Compound & Method & Nearest-neighbour Nb–Nb spacing (minimum) [angstrom] \\
\hline
Σ15 (5-12)[11-2] symmetric tilt grain boundary in bcc Nb & r²SCAN & 2.53 \\